Crystal & Symmetry & Case & Method & Remark & Result & experiment \\
\hline
Ga7AlSb8 & F-43m & - & Boltzmann equation in r²SCAN+rVV10 & - & lattice thermal conductivity anisotropy ratio κ$_{max}$/κ$_{min}$ at room temperature (BTE, r2SCAN) 1.00; r2SCAN BTE phonon thermal conductivity κ$_{ph}$ in the direction of poorest heat conduction at room temperature 35.47 W/m·K; ⟨Γ/ω⟩ (phonon BTE, r2SCAN, 300 K) 0.50 %; average κ$_L$ at room temperature (BTE, r2SCAN) 35.47 W/m·K & - \\
ScVO$_8$Se$_2$ & P2$_1$/c, monoclinic & temperature: 900, carriers: electrons, doping: 19 & r2SCAN meta-GGA & - & relative contribution of polar optical phonons to electron scattering in the pure crystal at 900 K 44 %; polar optical phonon scattering rate of electrons in the pure crystal at 900 K 240.0 per ps; CBM deformation potential E$_{def}$ 0.8 eV; ion-clamped dielectric constant passed to AMSET 3.6; static dielectric constant ε$_s$ (AMSET input) 8.8; effective polar-mode energy E$_{po}$ 61 meV & - \\
Mo$_3$Ga$_2$O$_{12}$ & Pbcn, orthorhombic & - & r²SCAN+U+rVV10 & - & magnetization M 0.0 μB/atom & - \\
PtCs$_2$F$_6$ & P$\bar{3}$m1, trigonal & - & r²SCAN+rVV10 & - & volume 18 Å³/atom & - \\
Zn$_2$HgTe$_3$ & Cc, monoclinic & temperature: 300, grain: 20, mass of: Hg, mass: 24.3 & Boltzmann equation in r²SCAN+rVV10, with Hg's mass set to 24.3 & - & average lattice thermal conductivity at room temperature for a grain size of 20 nm (BTE, r2SCAN, atomic mass of one element modified) 1.39 W/m·K & - \\
NaMg(SO$_4$)F·2H$_2$O & P2$_1$/m, monoclinic & - & HSE06 hybrid DFT & - & theoretical smallest valence-to-conduction band separation at the same k-point 7.14 eV; crystal density 2.38 g/cm^3; energy above the convex hull of competing phases 3 meV per atom & density = 2.42 g/cm³ (uklonskovite) \\
Sc5AsSe4 & Immm & - & phonons alone in r²SCAN, at 300 K & - & r2SCAN electron mean free path at room temperature, including any spin-orbit correction 3.2 nm; phonon-limited electrical resistivity at room temperature 37.46 μΩ-cm & - \\
(10$\bar{1}$2)-oriented SnTi$_2$ surface & P6$_3$/mmc, hexagonal & - & r²SCAN+rVV10 & - & γ$_{surf}$ 1.7 J m-2 & - \\
Be$_3$SrO$_4$ & P$\bar{6}$2c, hexagonal & - & HSE06 hybrid DFT & - & theoretical smallest valence-to-conduction band separation at the same k-point 5.73 eV; theoretical energy gap including spin-orbit interaction 5.71 eV & - \\
grossite Al$_4$CaO$_7$ & - & - & r2SCAN meta-GGA & - & crystal density 2.90 g/cm^3; energy above the convex hull of competing phases 3 meV per atom; E$_{coh}$ 6.34 eV per atom & density = 2.9 g/cm³ \\
Ni$_7$Sc$_4$Si$_6$ & Im$\bar{3}$m, cubic & - & r2SCAN meta-GGA & - & pressure coefficient of the highest zone-center phonon frequency 3.99 cm⁻¹ per GPa; Gruneisen parameter of the highest-frequency Gamma-point phonon 1.48; pressure coefficient of the highest-frequency Raman mode 3.00 cm⁻¹ per GPa; min. mode Gruneisen parameter at Γ (wavenumbers over 50 cm⁻¹) 1.14; bulk modulus B under hydrostatic conditions 145 GPa; highest Γ-point phonon frequency without LO–TO splitting 389 cm-1 & - \\
Nb$_5$HfC$_6$ & C2/m, monoclinic & - & r2SCAN meta-GGA & - & volume 11 Å³/atom & - \\
Li$_2$P$_2$S$_6$ & P2$_1$/c, monoclinic & - & r²SCAN+rVV10 & - & magnetization M 0.0 μB/atom & - \\
Ba2Sn2Bi & P4/mbm & - & r²SCAN+rVV10 & - & volume 37 Å³/atom & - \\
MnCd$_3$Te$_4$ & I$\bar{4}$2m, tetragonal & - & derived from displacements and Berry phases for the dielectric response (r²SCAN) & - & lowest IR-active phonon frequency 123 cm-1 & - \\
(1 1 0)-oriented Al$_2$Cu$_3$Pd$_4$ surface & I4/mmm, tetragonal & - & DFT (PBEsol) & - & γ$_{surf}$ 1.6 J m-2 & - \\
(2 0 1)-oriented Ga$_2$Ta$_3$ surface & P4/mbm, tetragonal & - & r2SCAN meta-GGA & - & work function 4.6 eV & - \\
SnLaBa & I4/mmm, tetragonal & - & r2SCAN meta-GGA & - & electron-phonon resistivity at 300 K 169 μΩ-cm & - \\
AlY$_3$Se$_6$ & Cmc2$_1$, orthorhombic & - & Boltzmann equation in r²SCAN+rVV10 & - & coherence fraction κ$_C$/(κ$_P$ + κ$_C$) at room temperature from r2SCAN BTE calculations 8.70 %; κ$_{lat}$ anisotropy (most conductive over least conductive direction) at room temperature in r2SCAN with a dispersion correction 1.38; lattice thermal conductivity along the least conductive direction at room temperature (dispersion-corrected r2SCAN) 2.00 W/m·K; mode-averaged phonon linewidth normalized by frequency at room temperature in r2SCAN with van der Waals corrections 1.3 %; average κ$_L$ at room temperature (BTE, r2SCAN) 2.48 W/m·K & - \\
BaHgSn2 & Cmcm & - & r²SCAN+rVV10 & - & magnetization M 0.0 μB/atom & - \\
AuMgO$_2$ & Cmmm, orthorhombic & - & r2SCAN meta-GGA & - & volume 12 Å³/atom & - \\
Tm$_4$S$_3$ & Cmmm, orthorhombic & - & r2SCAN meta-GGA & - & crystal density 8.39 g/cm^3; energy above the convex hull of competing phases 13 meV per atom; Fermi-level density of states 0.43 per eV per atom & - \\
Ga$_4$Co$_5$Mn & R$\bar{3}$m, rhombohedral & - & r2SCAN meta-GGA & the magnetic order is undecided & max. atomic moment 3.28 μ_B; magnetization 0.00 T; absolute value of the spin polarization at E$_F$ 0.00 %; energetic preference for ferromagnetism over the lowest-lying alternative ordering -1 meV per magnetic atom & - \\
AgTmSe$_2$ & P2$_1$2$_1$2$_1$, orthorhombic & - & HSE06, without spin-orbit coupling & 4f levels left out & theoretical bandgap of the photodiode absorber 2.05 eV & - \\